Calculated properties

| Crystal | System | Functional | Remark | Result |
|---|---|---|---|---|
| a Ge dangling bond (backed by two Ge and one O) with P in place of the Ge near the interface of HfO2 on Ge(001) | 0.3 Å into the Ge from interface 2, the lower (001) face of Ge against HfO2 | HISS | one site in one model; one charge is only metastable; the same calculation in HSE06 missed its lab check | transition level above valence band of Ge (0/-1) 1.21 eV |
| Ge•(O₂Ge) dangling bond near the Ge(001)/GeO<sub>2</sub> boundary in interface model 2 | 1.2 Å into the amorphous GeO2 from interface 1 | HSE06 | one site in one model; this method missed its lab check | transition level above valence band of Ge (+1/-1) 0.50 eV; transition level below conduction band of Ge (+1/-1) 0.17 eV; transition level above valence band of amorphous GeO2 (+1/-1) 3.74 eV; transition level below conduction band of amorphous GeO2 (+1/-1) 1.44 eV |
| Ge dangling bond with two Ge and one O back bonds near the Ge(001)/Al<sub>2</sub>O<sub>3</sub> interface | 0.2 Å into the Ge from interface 2, the lower (001) face of Ge against Al2O3 | HISS | one site in one model; the same calculation in HSE06 failed its lab check on Si and SiC | transition level above valence band of Ge (+1/-1) 0.47 eV |
| Si dangling bond (backed by two O and one Ge) near the interface of SiO2 on Ge(001) | 1.1 Å into the amorphous SiO2 from interface 2 | HSE06 | one site in one model; one charge is only metastable; a nearby site is lower; a lower state of another sort isn't counted; this method missed its lab check | transition level above valence band of Ge (+1/0) 1.22 eV; transition level above valence band of Ge (0/-1) 0.93 eV |